DFT results

According to PBE0-D3(BJ), the gas-phase reaction TeH(hmds) → TeH + hmds (hmds: bis(trimethylsilyl)amido) has a reactant Te-N distance to the leaving group of 2.028 Å, a summed Wiberg-Mayer bond order to the departing ligand of 0.91, a relaxed bond force constant k$_{relaxed}$ for the bond that dissociates of 277 N/m, a q$_{Bader}$(LG), reactant (LG = leaving group) of -0.44 e and a vertical electronic dissociation energy (unrelaxed fragments) of 265 kJ/mol.
At the PBEsol on HSE06 geometries level, interstitial H (charge +1; 1.0 Å into the Si from the interface; nearest its centre are H at 0.0 Å, Si at 1.6 Å and Si at 1.7 Å) in a stack of Si$_{4}$O$_{5}$N$_{2}$/Si(001) interface (remark: atoms' shifts narrowly missed their lab check; one small model of the interface) shows an initial-state Si 2p binding energy shift due to the defect, for a single atom 3.2 Å from the defect centre of 0.38 eV, an initial-state Si 2p binding energy shift due to the defect, for a single atom 3.3 Å from the defect centre of 0.33 eV, an initial-state O 1s binding energy shift due to the defect, for a single atom 3.3 Å from the defect centre of 0.42 eV, an initial-state Si 2p binding energy shift due to the defect, for a single atom 3.6 Å from the defect centre of 0.42 eV, an average initial-state O 1s BE shift due to the defect for 2 atoms 3.7 Å from its center of 0.39 eV and an initial-state Si 2p binding energy shift due to the defect, for a single atom 3.7 Å from the defect centre of 0.42 eV.
At the transition-state theory on RPBE level, a single cobalt adatom on cobalt (0001) with bismuth on a quarter of the top-layer lattice sites (remark: not checked against measurements; the adatom is metastable, as it's lower once it enters or rearranges the surface; the added element's arrangement is assumed) shows an adatom hop rate per path along the easy diffusion direction at 25 °C of 140 s⁻¹, an adatom hop rate per path along the easy diffusion direction at 100 °C of 16000 s⁻¹, an adatom hop rate per path along the easy diffusion direction at 250 °C of 3.6e+06 s⁻¹ and an adatom hop rate per path along the easy diffusion direction at 400 °C of 7.2e+07 s⁻¹.
According to HSE06 on r2SCAN geometries, an O atom (bonded to 1 In, 2 Ga and 1 Zn; 3.80 Å from the defect) at an O vacancy (charge 0; the missing O was bonded to 3 In; nearest metals In at 1.7 Å, In at 2.1 Å, In at 2.4 Å, Ga at 2.9 Å and Ga at 3.5 Å) in a-InGaZnO$_{4}$ (cooling rate 3 K/ps) (remark: such values missed their lab check; a learned potential made the glass) has an electric quadrupole coupling constant C_Q of the O-17 nucleus of -2.43 MHz.
According to r2SCAN ΔSCF on r2SCAN+rVV10 geometries, a Si atom (bonded to 3 H and O) of gaseous silanol (SiH3(OH)) (isolated molecule) has a binding energy E$_{b}$ of the silicon 2p3/2 level with respect to the vacuum level on a scale anchored to one measured peak of 107.64 eV, a Si 2p3/2 chemical shift referenced to the silicon atom bonded to 4 H in the free SiH$_{4}$ molecule of 0.54 eV, an initial-state component of the Si 2p3/2 binding energy shift with respect to Si coordinated by 4 H atoms in gaseous SiH$_{4}$ of 0.41 eV and a final-state effect on the Si 2p3/2 core-electron binding energy shift from Si bonded to 4 H in gaseous SiH$_{4}$ of 0.13 eV.
According to r2SCAN, a technetium dopant on a hafnium site in m-hafnium oxide (net spin 2 μB at charge -1 and 1 μB at charge -2) (remark: such barriers missed their lab check, and real ones can be far lower) has a classical activation energy for electron capture at charge -1, from the CC diagram of 0.02 eV and a Marcus barrier for electron capture in charge state -1 of 0.02 eV.
According to G₀W₀@r2SCAN + r2SCAN relaxation energies, interstitial platinum in β-gallium oxide (remark: a lower state may be missing; spin-orbit coupling matters here, and is left out; less sure for a partly filled d or f shell; the host's gap may be too narrow; not converged with the cell's size; not checked against measurements) has an ε(2+/0) − E$_{v}$ of 2.75 eV.
At the transition-state theory on rev-vdW-DF2//r2SCAN+rVV10 level, the reaction BuNH2 → C4H10N* + H* (by C-H scission, with the H going to the surface's N; BuNH2 = butylamine) on bare TiN(100) slab (1.16 nm² cell, gas at 10 Pa) (remark: this method missed its lab check on sticking probabilities; with estimated vibrations) shows a decadic logarithm of the rate coefficient in s⁻¹ for reaction out of the adsorbed state at 250 °C of 1.2.
According to r2SCAN+rVV10, cubic zinc-blende AlN with 58.3% of the cations substituted by Sc (stress-free, one quasi-random Sc28Al20N48 cell) (remark: not checked against measurements) has an energy relative to the rock salt phase of 247.7 meV per formula unit.
According to r2SCAN, O vacancy near the amorphous HfO$_{2}$/amorphous In$_{3}$GaZn$_{2}$O$_{8}$ interface (0.5 Å into the amorphous In3GaZn2O8 from interface 1) (remark: one site in one model; one charge is only metastable; the glass itself may hold the carrier; a lower structure may be missing; the same calculation in HSE06 missed its lab check) has a defect level (+2/+1) above E$_{V}$ of a-In$_{3}$GaZn$_{2}$O$_{8}$ of 1.43 eV.
According to r2SCAN-D4/SMD//B3LYP-D4, Si–Ge hydrolysis (cluster: SiH(GeH$_{3}$)$_{2}$-GeH$_{3}$, model for: SiGe, reagent and solvent: water) (3 further explicit waters, in pure water, associative path) (remark: this method missed its lab check; ωB97M-V's barriers for Ge and SiGe are far above those from measured etch rates) has a Gibbs free energy of activation ΔG‡ at 25 °C for the greatest climb from the reactants or any previously reached minimum of 115.6 kJ/mol and a decadic logarithm of the Eyring–Polanyi rate per bond in s⁻¹ at 25 °C in neat water of -7.5.
According to r2SCAN, Co substituting for Al at the coincidence interface of Al3Sc(111) with O-terminated α-quartz SiO2(0001) (substituting for Al 1.3 Å from the interface plane, one solute atom per 0.87 nm², matched at 3:4 surface cells, rotated by 30°, SiO2 strained by 1.7% and 1.7%) (remark: not checked against measurements; an idealized interface, with no sites tried inside the SiO2; the partner has distorted; a lower structure may exist) has a segregation energy from substitutional solution in the Al$_{3}$Sc bulk (negative when the solute is bound) of -0.09 eV.
According to r2SCAN-D4/SMD//B3LYP-D4, Ga-As bond breaking by H$_{3}$PO$_{4}$(aq) in GaAs modeled as a Ga(OH)$_{2}$(H$_{2}$O)-AsH$_{2}$ cluster (2 further explicit waters, etchant at 1 mol/L, a path on which the metal first binds the new group) (remark: this method missed its lab check; the metal has fewer neighbors than in many solids, so may react far more easily than its film; the metal may hold too few waters; ωB97M-V's barriers on metals are below measured ones) has a Gibbs free energy of activation ΔG‡ at 25 °C for the greatest climb from the reactants or any previously reached minimum of 54.9 kJ/mol and a lg(k/s⁻¹) per bond from Eyring theory at 25 °C and c(etchant) = 1 mol/L of 3.2.
According to PBEsol on HSE06 geometries, a monovacancy in carbon (C) (space group Fd$\bar{3}$m, no. 227) (charge -2, spin 1, about C3v symmetry) (remark: such values missed their lab check; not a gapped ground state in this method; not corrected for spin contamination) has a spin-spin contribution to the zero-field splitting D of 1373 MHz and an absolute value of the rhombic ZFS parameter E (spin-spin part) of 0.00 MHz.
According to r2SCAN ΔSCF, an O atom (neighbours In at 2.10 Å (which has 5 O), In at 2.20 Å (6 O), In at 2.24 Å (6 O), In at 2.25 Å (6 O); 2.66 Å from the defect) at interstitial H (charge -1; as H on metal; nearest metals Zn at 1.7 Å, In at 2.3 Å, In at 2.4 Å, In at 2.5 Å and In at 3.0 Å) in amorphous In-Ga-Zn oxide (In:Ga:Zn = 4:1:1) (remark: not checked against measurements; a learned potential made the glass; usually not the lowest form at this charge; includes a lasting rearrangement of the glass; without the cell's charged background, about 0.2 eV higher per unit of positive charge) has an O 1s XPS binding energy shift vs. the mean over O atoms in the defect-free film of 0.18 eV.
According to transition-state theory on optB88-vdW//r2SCAN+rVV10, tetrakis(dimethylamido)hafnium adsorbed on a full inhibitor layer of 1,2,4-triazole (bound by triazole + OH* → C2H2N3* + H2O; 3.4 per nm²) on a-SiO$_{2}$ slab with 4.1 surface OH per nm² (1.45 nm² cell, gas at 10 Pa) (remark: not checked against measurements; one patch of a glass that a learned potential made; the slab has a lower form; with estimated vibrations) has a log10 of the equilibrium fractional coverage by the intact molecule at 250 °C, ignoring reactions of -6.2.
According to r2SCAN+rVV10, a free-standing ZrO$_{2}$ slab (parent phase: monoclinic P21/c, orientation: (011), cation layers: 8) (with 2 × (O replaced by 2 F) on each face per 38 Å² cell) (remark: not checked against measurements) has a surface energy per unit area (mean of both faces, relative to the crystal and free HF and H2O at 0 K) of -0.38 J/m^2, a relative energy ΔE with the bulk m-phase (P21/c) and isolated HF and H$_{2}$O at 0 K as reference states of -111.6 meV per cation, an E(products) − E(reactants) per O replaced by 2 F when the clean slab reacts with HF and liberates H$_{2}$O of -2.579 eV, a magnitude of the vacuum potential step across the slab of 0.01 eV and an ionisation potential shift relative to the clean slab (measured from the bulk valence band maximum, averaged over the two faces) of 3.28 eV.
At the RPBE//rev-vdW-DF2 level, the reaction AlCpI2* → AlCpI* + I* on Al/Rh-terminated RhAl(110) (remark: the barrier may be far too high, as the path may not begin at the reactant's lowest pose; no saddle, as the path falls straight to the products; further bonds break past the saddle; the top lies below the separated reactants or products) shows a forward barrier on the proposed reaction coordinate, measured from the adsorbed reactant of -0.06 eV and an E$_{max}$(proposed path) − E(gas-phase reactant) of -1.04 eV.
According to rev-vdW-DF2, CC(O)O adsorbed on the Ru (0001) facet has a q$_{Bader}$(ads) of -1.01 e, a ΔΦ (after minus before adsorption) at one adsorbate per 1.02 nm² of 0.92 eV and a highest harmonic vibrational frequency of the adsorbate of 1714 cm-1.
According to r2SCAN, an O atom (bonded to 1 Ga and 2 Zn; 3.07 Å from the defect) at an O vacancy holding one H (charge +1; as H on metal; the missing O was bonded to 2 Ga and 2 Zn; nearest metals Ga at 1.8 Å, Zn at 2.0 Å, Ga at 2.5 Å, Zn at 2.7 Å and Zn at 2.9 Å) in Ga-Zn-O in the amorphous phase (Ga:Zn at. ratio 1:1) (remark: such values missed their lab check; a learned potential made the glass) has an electric quadrupole coupling constant C_Q of the O-17 nucleus of -4.13 MHz and a quadrupole asymmetry parameter η of 0.74.
According to ωB97M-V//ωB97X-D3(BJ), WO⁺ formation from gas-phase WOCl (e⁻ + WOCl → WO⁺ + Cl + 2e⁻) (remark: not checked against measurements) has a thermodynamic threshold (T = 0 K) of 12.50 eV.
At the rev-vdW-DF2 level, Ni(iPr-amd)2 adsorbed on Ni/Si-terminated NiSi(111) precovered with 2.6 Si per nm² (1.54 nm² cell, iPr-amd: N,N'-diisopropylacetamidinate) (remark: the surface itself rearranges; the layer rearranges into a higher form than its reference, and a lower one may exist) shows a shortest interfacial Ni–Si bond, adsorbate Ni to surface Si of 2.31 Å, a d$_{min}$(Ni_ads-Ni_surf) of 2.59 Å, a shortest interfacial N–Si bond, adsorbate N to surface Si of 1.82 Å, a max. C-C bond length (adsorbate) of 1.53 Å, a maximum C-N bond length within the adsorbate of 1.51 Å and a maximum Ni-N bond length within the adsorbate of 2.17 Å.
According to r2SCAN with HSE06 band edges, Ni on La's site in hexagonal La2O3 (space group P-3m1) (remark: a further charge may be stable; the carriers may be the host's own; a charge may not be stable; this method missed its lab check) has a maximum stable charge state of 3 e.
At the ωB97M-V/SMD//B3LYP-D4 level, the second intermediate in the aqueous cleavage of the Si-N bond of Si(NH2)2F-NHSiH3 (a cluster model of silicon nitride) by H2O2 (keeping its O-O bond) (3 further explicit waters, etchant at 1 mol/L, associative path; at this point: adduct) shows a Si-N Wiberg bond order (bond to the leaving group) of 0.80, a partial charge on the central Si from IAO population analysis of 1.81 e, an IAO partial charge of the leaving nitrogen atom of -1.17 e and a WBI(Si–O, new bond) of 0.42.
According to HSE06 on r2SCAN geometries (VASP), In-site Be at the (111) ISF in indium phosphide (InP) (space group F$\bar{4}$3m, no. 216) (charge -1) (remark: not checked against measurements; uncertain by about 0.005 eV from the potential step across the fault) has a dopant segregation energy at the site closest to the fault plane, taken from the side of the polar fault with the lower dopant energy, negative values meaning segregation is favored of 0.051 eV and a minimum segregation energy over sites near the planar fault, for the side of the polar fault on which the defect has the lower energy, negative if bound to the fault of 0.034 eV.
At the scalar-relativistic MP2 level, an isolated pair of neutral Sn and Te atoms (lowest electronic state found, relative to the separate atoms) (remark: not checked against measurements) shows an energy relative to the separated atoms at R = 1.5 Å of 34.00 eV, an energy relative to the separated atoms at R = 1.6 Å of 21.55 eV, an energy relative to the separated atoms at R = 1.8 Å of 6.999 eV, an energy relative to the separated atoms at R = 2 Å of 0.072 eV, an energy relative to the separated atoms at R = 2.2 Å of -2.981 eV and an energy relative to the separated atoms at R = 2.4 Å of -4.038 eV.
At the ωB97M-V//ωB97X-D3(BJ) level, the gas-phase dissociation Ta(OMe)4⁺ → Ta(OMe)3 + OCH3⁺ (rearranged) (remark: not checked against measurements) shows a fragmentation energy at 0 K of 6.39 eV.
At the r2SCAN+rVV10 level, the reaction O(surface) + Cl2(g) → 2 Cl(surface) + 1/2 O2(g) on initially bare (100) surface of MgO after replacing 0.7 O per nm² with 2 Cl each (1.41 nm² cell) (remark: not checked against measurements) shows an average ΔE of reaction over the coverage range from zero to the present coverage of -0.32 eV.
At the r2SCAN+rVV10 level, acetic acid adsorbed on chlorinated rutile TiO2(110), with 2.6 terminal Cl and 2.6 bridging Cl per nm² (coverage 0.87 per nm², intact) shows a closest bonding distance of adsorbate O to surface Ti of 2.19 Å, a smallest H-acceptor separation among adsorbate-donated O-H···Cl hydrogen bonds of 2.09 Å, a largest change in O-H bond length on adsorption of 0.032 Å, a largest change in C-O bond length on adsorption of 0.019 Å and a maximum change in C–C bond length upon adsorption of -0.014 Å.
According to r2SCAN molecular dynamics, the recoil ejection of H from the surface of (10$\bar{1}$0)-oriented beta-Si$_{3}$N$_{4}$ with 4.5 NH$_{2}$ plus 4.5 NH per nm² of surface (kick along the outward normal to the H atom, which has 1 H-N bond to the surface and is outermost, 1.32 nm² cell at 0 K) (remark: not checked against measurements) has an estimated final outward KE of ejected H following a recoil of 5.526 eV of 0.23 eV and an estimated final outward KE of ejected H following a recoil of 7.019 eV of 1.85 eV.
At the self-consistent HSE06 on r2SCAN+rVV10 geometries level, a shorted capacitor of polar (Pca21) HfO2 (001) between Al(111) electrodes (8 cation planes thick, fcc Al strained to fit the film, abrupt single-domain model, polarization counted from cubic fluorite) (remark: not checked against measurements; the electrode is strained by up to 7.3%; a hybrid is unreliable in the metal) shows an electric field across the film thickness (negative when opposing the polarisation) of 0.4 MV/cm.
According to PBE0-D3(BJ), gaseous Ta(NEt)(OiPr)3 has a magnitude of the dipole moment of 1.25 D, a HOMO eigenvalue of -6.76 eV, a calculated ε$_{LUMO}$ − ε$_{HOMO}$ of 6.53 eV, a ZPE of 959.9 kJ/mol, a S° at T = 298 K of 666 J/(mol K) and a harmonic frequency of the mode with the highest IR intensity of 1170 cm-1.